When SiH2I adsorbed on the Si-terminated (10-12) face of NbSi2 after preadsorption of 3.9 N(CH3)2 species per nm² (A = 1.53 nm²) is calculated with rev-vdW-DF2 (remark: the layer rearranges into a higher form than its reference, and a lower one may exist), the shortest bond from adsorbate Si to surface Si is 2.53 Å, the shortest bond from adsorbate Si to surface Nb is 2.57 Å, the shortest bond from adsorbate H to surface Nb is 1.87 Å, the longest Si-H bond length within the adsorbate is 1.88 Å and the Si-I bond length within the adsorbate is 2.59 Å.